HSE06 gives KFeS2 (potassium dithioferrate) [#15] a calculated E_g (direct) of 2.72 eV and a ρ_calc of 2.50 g/cm^3. Experiment gives KFeS2 (C2/c) a density of 2.663 g/cm³ (pore-free reference density). HSE06 predicts that KBiO2 [P2/c] has a calculated E_g (direct) of 3.22 eV. r2SCANh gives Cu3PSe2S2 [Pmn21] a calculated E_g (direct) of 1.57 eV, a ρ_calc of 4.91 g/cm^3 and a ΔE vs. competing phases of 19 meV per atom. r2SCAN+rVV10 gives Ra3As2S8 [#167] a calculated E_g (direct) of 2.42 eV. HSE06 predicts that chalcopyrite silver indium diselenide has a calculated E_g (direct) of 0.92 eV. In the lab, it shows a band gap of 1.24 eV (chalcopyrite). HSE06 gives Sn4SrBaAs4 [#164] a calculated E_g (direct) of 0.22 eV, a ρ_calc of 5.43 g/cm^3 and a ΔE vs. competing phases of 40 meV per atom. HSE06 predicts that WLaBaTlO6 [#216] has a calculated E_g (direct) of 3.83 eV. PBE gives BiSrO2I [#63] a calculated E_g (direct) of 3.22 eV. HSE06 predicts that defect chalcopyrite Hg2SnSe4 [I-4] has a calculated E_g (direct) of 1.09 eV and a ρ_calc of 6.78 g/cm^3. In experiments on it, the density is 7.03 g/cm³ (thiogallate (defect chalcopyrite), directly measured density). HSE06 predicts that Li4GeO5 [#12] has a calculated E_g (direct) of 4.35 eV. HSE06 predicts that CsGeBr3 (caesium germanium bromide) [#31] has a calculated E_g (direct) of 4.26 eV. HSE06+D3 predicts that BiGaO3 [R3c] has a calculated E_g (direct) of 4.49 eV and a ρ_calc of 9.25 g/cm^3.